DFT results

HSE06 ΔSCF on r2SCAN geometries predicts that a Ga atom (neighbours O at 1.84, 1.86 and 1.89 Å; H at 1.65 Å; nearest metal Zn at 2.86 Å; 1.65 Å from the defect) at an O vacancy holding two H (charge 0; as two H on metals; the missing O was bonded to 1 In and 2 Ga; nearest metals Ga at 1.6 Å, In at 2.2 Å, Ga at 2.5 Å, Zn at 2.9 Å and Ga at 3.6 Å) in underdense amorphous InGaZnO₄ of density 5.53 g/cm³ (remark: not checked against measurements; a learned potential made the glass) has a core-level Ga 2p binding-energy shift (relative to its element's mean in the defect-free film) of -0.03 eV.